First-principles data

formula, symmetry, functional, result
SrHgO2, No. 166, r2SCAN+rVV10, magnetization M 0.00 μB per atom
"Si: the Si(001) surface with 1 Cl, 1 P, 1 Si and 2 H added, structure f168bb", -, PBEsol, total energy change from the initial state -2.98 eV
"WS2:Nb (50% WSe2, [Nb] = 10^19.6 cm⁻³, growth temperature 900 °C, anion share 0.7)", -, HSE06 defect energies with mass action, decimal logarithm of the hole number density per cubic centimetre 18.62; dopant chemical potential relative to saturation -0.660 eV
BaCo2Ge2, No. 139, r²SCAN, ρ_calc 6.79 g/cm3; N(E_F) 0.30 per eV per atom